First-principles data

According to GGA-PBEsol, the neutral Cᵢ defect in monoclinic ZrTiSiGe [Pm, #6] (32-atom cell, from the pure elements) has a ΔEf of 1.7 eV.